Simulation summary

At the r²SCAN+rVV10 level, the reaction O-H* + ZnEt2 → O-ZnEt* + C2H6 (first ligand exchange) on hydroxylated rutile SnO2(110), with 4.7 terminal OH and 4.7 bridging OH per nm² (1.29 nm² cell) (remark: sensitive to the slab's thickness) shows a Zn-O bond length of the newly formed bond in the product of 1.98 angstrom.